Calculated properties

## wurtzite AlN with 6.25% Mg and 2.08% W on the cation sublattice, zero stress, single Al₄₄Mg₃WN₄₈ SQS, lowest-energy unconstrained switching path found, 48 f.u. reversed
HSE06 on r2SCAN+rVV10 geometries results
calculated band gap (at the transition state): 2.94 eV

## Si(100)-(2×1), with one I on each dimer atom, etch step (*Si)2(*SiI)SiI + H2O(g) + H2O(g) → (*Si)2(*SiI)Si(OH) + HI(g) + H2O(g) (H2O replacing I, with a second H2O as the proton's relay), 1.18 nm² cell
rev-vdW-DF2//r2SCAN+rVV10 results
remark: not checked against measurements; includes the strain of a crowded layer
total adsorption energy of the two co-adsorbed reactants (negative for exothermic adsorption): -0.57 eV
ΔE (separated reactants → separated products): 0.03 eV

## SiO₂ on (110)-oriented Si, Si dangling bond (backed by two O and one Si) with added OH (charge 0; 1.6 Å into the amorphous SiO2 from the interface; nearest its centre are O at 0.5 Å, H at 1.0 Å and Si at 1.3 Å) in a stack
PBEsol on HSE06 geometries results
remark: atoms' shifts narrowly missed their lab check; one small model of the interface
defect-induced chemical shift of the oxygen 1s binding energy (initial state, one atom, lower-valued of 2 environments at 4.0 Å from the defect centre): -0.04 eV
defect-induced chemical shift of the oxygen 1s binding energy (initial state, one atom, higher-valued of 2 environments at 4.0 Å from the defect centre): 0.05 eV
defect-induced Si 2p core-level binding energy shift (initial-state approximation, mean of 3 atoms at 4.0 Å from the defect centre): 0.01 eV
defect-induced initial-state O 1s CLS of a single atom at 4.1 Å from the centre of the defect: 0.01 eV
defect-induced initial-state Si 2p CLS of a single atom at 4.1 Å from the centre of the defect: 0.11 eV

## interstitial H in amorphous In2O3 (in cells of 150 atoms), q = -1, H–In = 1.83 and 1.84 Å, nearest O at 2.29 Å from H
DFT (r2SCAN) results
remark: a learned potential made the glass; this method's wavenumbers just missed their lab check
ω_max of H (harmonic): 1798 cm^-1
Bader charge of H: -0.45 e

## amorphous In-Ga-Zn-O (In:Ga:Zn = 2:3:1), O atom (bonded to 2 In and 2 Ga; 2.79 Å from the defect) at interstitial H (charge +1; as a hydroxyl; nearest metals Ga at 2.5 Å, Zn at 2.6 Å, Zn at 2.8 Å, In at 2.9 Å and In at 2.9 Å)
LAK on r2SCAN geometries results
remark: such values missed their lab check; a learned potential made the glass; the sign means little, as η is near 1
C_Q (e²qQ/h) of ¹⁷O: 2.65 MHz

## the gas-phase ligand exchange HfH2(CH3O)2 + AlH3 → HfH3(CH3O) + AlH2(CH3O)
transition-state theory with Eckart tunneling on ωB97M-V//ωB97X-D3(BJ) results
remark: not checked against measurements; in ωB97M-V at 300 °C it's limited by the products' separation, so only an upper bound; overstated, as the saddle lies below the reactants; the pair may be trapped as a complex
common logarithm of the high-pressure limiting rate coefficient in cm³ molecule⁻¹ s⁻¹ at 100 °C: -18.6
common logarithm of the high-pressure limiting rate coefficient in cm³ molecule⁻¹ s⁻¹ at 200 °C: -16.5
common logarithm of the high-pressure limiting rate coefficient in cm³ molecule⁻¹ s⁻¹ at 300 °C: -15.1
common logarithm of the high-pressure limiting rate coefficient in cm³ molecule⁻¹ s⁻¹ at 400 °C: -14.1

## trivalent Ge center back-bonded to two Ge atoms and one O atom near the Ge(001)/GeO₂ interface, 0.9 Å into the Ge from interface 1, total charge 0, reaction: Ge-H + NH3 → Ge-NH2 + H2
r2SCAN+rVV10 results
remark: one path at one site in one model; the bonds that change differ from those named; an end point may not be fully relaxed; may include a change elsewhere in the stack; more than one step, with one saddle converged; not checked against measurements
transition-state energy relative to the isolated neutral passivated site and gas-phase NH₃: 1.58 eV

## SiMe3Cl adsorbed on chlorinated α-Al2O3(0001), with 5.1 terminal Cl and 5.1 bridging OH per nm², 0.73 intact molecules per nm²
RPBE-D3//r2SCAN+rVV10 results
remark: not checked against measurements
Ead (negative values indicate attraction to the surface): -0.27 eV

## Ga vacancy with added H near the interface of Al₂O₃ on GaN(0001), Al₂O₃/GaN interface 1, gallium-polar (0001) orientation of the GaN, 3.4 Å into the GaN
hybrid DFT (HSE06) results
remark: one site in one model; the defect moves or rebonds away from this site; this method missed its lab check
isotropic part of the 14N hyperfine tensor at the atom with the largest spin, charge state +3: 38.6 MHz

## elementary step HCOOH* → COOH* + H* on I-covered Mo(321) with 5.4 preadsorbed I atoms per nm², in-plane cell area 1.11 nm²
optB88-vdW//rev-vdW-DF2 results
remark: the same calculation in rev-vdW-DF2 missed its lab check on clean surfaces' barriers; the layer rearranges into a higher form than its reference, and a lower one may exist; no saddle, as the path falls straight to the products
top of the proposed energy profile, referenced to the adsorbed reactant: 0.28 eV
maximum energy along the proposed path relative to the separately adsorbed products: 0.82 eV

## Si₀.₅Ge₀.₅(100) with OH bonded to each dimer's Si and H bonded to its Ge, alternating from side to side along the dimer row, band of the antisymmetric C-H stretch of CH3 bonded to N (the higher in wavenumber of 2 such; 3 modes per cell) at the reacting site after the step O-H* + Hf(NMe2)4 → O-Hf(NMe2)3* + HNMe2, in-plane cell area of 1.2 nm²
rev-vdW-DF2 results
remark: one random arrangement of the alloy; the product may have lower forms
bond length averaged over the stretching bonds: 1.102 Å

## the gas-phase dissociative ionization e⁻ + WCl5(NiPr2) → WCl4(NiPr2)⁺ + Cl + 2 e⁻
ωB97M-V//ωB97X-D3(BJ) results
remark: not checked against measurements
thermodynamic threshold (T = 0 K): 9.34 eV

## α-cristobalite SiO₂(101) slab with 4.9 single Si–OH groups per square nanometer of surface, reaction OH* + AcOH → OAc* + H2O (surface group's replacement), in-plane supercell area of 1.63 nm²
r2SCAN+rVV10 results
vibrational zero-point contribution to the energy barrier from the adsorbed state: -0.01 eV
ZPE contribution to the barrier height measured from the separated reactants: 0.03 eV
ΔZPE of adsorption prior to reaction: 0.04 eV
ΔE_ZPE of reaction, separated products minus separated reactants: -0.06 eV

## Be-doped layered hexagonal ZnO (8.33% of cation sites, layers held flat), εxx = εyy = +2% referred to the wurtzite phase's (0001) plane, one SQS realization, Zn₄₄Be₄O₄₈
r2SCAN+rVV10 results
remark: not checked against measurements
a-axis length: 3.242 Å
c-axis lattice parameter: 4.732 Å

## ZrSSe-on-ZrSe₂ heterobilayer at a fractional upper-layer shift of 5/12 of the long unit-cell diagonal from the AbC CaB registry, ZrSSe ordered Se-Zr-S bottom to top, upper-case anion and lower-case cation sites, lettered from below, strained to a common lattice, AbC AbC located at 1/3
r2SCAN+rVV10 results
remark: not checked against measurements
E − E(AbC AbC): 13.16 meV per unit cell
interlayer separation measured between the facing planes of atoms: 3.154 Å
potential step ΔV (upper minus lower vacuum): 82.7 mV

## individual Ni adatom on Ir(111) at +1.5% (tensile) in-plane biaxial strain
RPBE results
remark: not checked against measurements; functionals disagree on its spin
adatom migration barrier for hopping in the most favorable direction: 0.235 eV

## m-hafnium(IV) oxide, In-on-Hf substitution adjacent to a N-on-O substitution (In_Hf–N_O), charge +3, spin 1/2, on the O site with 3 Hf at a mean 2.08 Å, about C1 symmetry, nucleus: O with 1 N at 1.37 Å and 3 Hf at 2.24 to 2.38 Å, 1.37 Å from the atom with the most spin
hybrid DFT (HSE06) results
PAW-sphere p spin population of the atom: 0.079 electrons

## wurtzite gallium mononitride, Cr-on-Ga substitution (Cr_Ga), charge -1, spin 2, about C3v symmetry, nucleus: Cr with 4 N at 2.02 to 2.10 Å, part of the defect and with the most spin
r2SCAN on HSE06 geometries results
remark: transition-metal guests' couplings missed their lab check; the orbital term is left out, and may be large; in a test radical the isotropic part was over 25% off the all-electron value
A_iso(⁵³Cr): 16.1 MHz
b(⁵³Cr) (hyperfine convention A∥ = a_iso + 2b): 6.34 MHz

## wurtzite AlN with Mg on 16.7% of the cation sites and Hf on 16.7% of the cation sites, (0001) film at +2% biaxial strain, one quasi-random Al32Mg8Hf8N48 cell, lowest unconstrained path found for polarization reversal in 48 formula units
r2SCAN+rVV10 results
remark: not checked against measurements
switching barrier Eb: 53.3 meV per formula unit

## SiI/TaSi₂(101̄2) (Si-terminated, Si precoverage 15.7 nm⁻²), in-plane cell area 1.53 nm²
r2SCAN+rVV10//rev-vdW-DF2 results
remark: the same calculation in rev-vdW-DF2 missed its lab check on clean surfaces; the surface itself rearranges; the layer rearranges into a lower form than its reference; the layer is metastable
formation energy E_f with respect to gaseous SiH₄, HI and H₂: -1.40 eV
change in adsorption energy relative to the clean surface (positive = weaker binding): 0.30 eV

## β-Si3N4(0001) with 6.0 NH2 and 6.0 NH per nm², band of the bend of CH bonded to two C and Ru (mixed with the C-C stretch of CH2 bonded to two C; the 7th highest in wavenumber of 7 such; 3 modes per cell) at the reacting site after the step Ru(chd)(CO)3 → Ru(chd)(CO)2* + CO (chd = 1,3-cyclohexadiene), 1.5 nm² cell
r2SCAN+rVV10 results
remark: not checked against measurements; the product may have lower forms
absolute IR intensity A per cell (E-field perpendicular to the surface): 4.5 km/mol

## clean W(110), F atom (bonded to C, and to W of the surface; one of 3 alike) of intact adsorbed hexafluorobutadiene, coverage 0.88 × 10¹⁴ cm⁻²
PBEsol ΔSCF on r2SCAN+rVV10 geometries results
remark: not checked against measurements; at best metastable, as a reacted form is lower
ΔEB(F 1s) + Φ(adsorbate-free surface), relative to the average over 3 F bonded to C in gaseous C₄F₆: -3.92 eV

## tantalum(III) nitride (TaN) [#189], Ar interstitial migration, via a kick-out step in which Ar replaces a lattice N atom
RPBE on rescaled r2SCAN geometries results
remark: not checked against measurements; the small cell strains the interstitial, raising its energy; the small cell strains the saddle, raising its energy; a lower path may have been missed
diffusion barrier along [001] without ZPE correction: 2.88 eV
activation energy for migration parallel to [001] including r2SCAN zero-point energy: 2.85 eV

## SiC (polytype 4H, P63mc) with 7.6×10²⁰ cm⁻³ of In impurities at 1.56% occupancy of the Si sublattice, r2SCAN cell dimensions of the dopant-free crystal, periodic neutral dopants, h site 4-fold coordinated by C, local point group 3m, spin-orbit effects excluded
HSE06 on r2SCAN geometries results
remark: not checked against measurements
calculated Eg (undoped host): 3.136 eV

## interstitial H near the interface of monoclinic ZrO2(001) on amorphous SiO2, 6.8 Å into the amorphous SiO2 from interface 2, bonded to 1 O at charge +1, bonded to 1 Si at charge -1, Fermi level at the VBM of monoclinic ZrO2, against H2 molecules
HISS results
remark: one site in one model; not checked against measurements
formation energy of the defect with charge q = 0: 2.33 eV
formation energy of the defect with charge q = -1: 6.79 eV

## amorphous InGaZnO4 with 6.9 OH per nm², band of the antisymmetric Zn-O stretch of O bonded to Al and two Zn (mixed with the skeletal bend at Al bonded to two Cl and two O; one mode per cell) at the reacting site before the step O-AlCl2* + H2O → O-AlCl(OH)* + HCl (earlier: AlCl3 monomer binds at O-H and loses Cl as HCl), 1.2 nm² cell
rev-vdW-DF2 results
remark: one small patch, and a learned potential made the glass
bond length averaged over the stretching bonds: 1.948 Å

## Au [Fm-3m], in shear on (111) along [1-10], other stresses relaxed
DFT (PBEsol) results
remark: so low a stress is rough, and there may be a later peak
Cauchy shear stress τ under 1.4% shear deformation: 0.22 GPa
Cauchy shear stress τ under 3.5% shear deformation: 0.53 GPa
Cauchy shear stress τ under 7% shear deformation: 0.81 GPa
Cauchy shear stress τ under 8.8% shear deformation: 0.86 GPa
Cauchy shear stress τ under 10.5% shear deformation: 0.84 GPa
Cauchy shear stress τ under 14% shear deformation: 0.74 GPa

## Nb in place of one Si atom 1.9 Å below the Co/Si-terminated CoSi2(110) surface
rev-vdW-DF2 results
vertical position of Nb above the clean surface's outermost atoms: -1.78 Å
distance of Nb from the ideal lattice position: 0.09 Å
r(Nb–nearest Co): 2.33 Å
r(Nb–nearest Si): 2.70 Å
Bader charge on Nb: 1.14 e
maximum host-atom displacement: 0.19 Å

## gaseous WCl5(py)⁺, singlet, cation of: pentachloro(pyridine)tungsten
ωB97X-D3(BJ) results
energy of zero-point vibrations: 2.727 eV

## aluminium antimonide (AlSb) [#216], interstitial H (Hᵢ), charge state +1, free-carrier scattering neglected
PBEsol (partly with r2SCAN force constants) + T-matrix and Boltzmann transport results
remark: the same calculation in r2SCAN missed its lab check on dopants that give free carriers; the defect's scattering is probably a little low; rough, as an atom is too loosely held to be harmonic
critical defect density nc for a 10% loss of lattice thermal conductivity (LTC) at 300 K: 9.4e+18 cm⁻³
critical defect density nc for a 50% loss of lattice thermal conductivity (LTC) at 300 K: 1.7e+20 cm⁻³

## atomic Al adsorbed on Al/Co-terminated CoAl(110) precovered with 6.6 O per nm², in-plane cell area 0.91 nm²
rev-vdW-DF2 results
smallest bond length between Al of the adsorbate and Co of the surface: 2.56 Å
shortest Al_ads–Al_surf distance: 2.71 Å

## a single Ta adatom on bare InP(110)
DFT (PBEsol) results
remark: the same calculation in r2SCAN+rVV10 missed its lab check on metal adatoms; the adatom is only metastable, as it can enter the surface; the adatom is metastable, as it's lower once it enters or rearranges the surface; it lies within the top layers, so is no ordinary adatom
adsorption energy relative to the free atom (negative = bound): -6.336 eV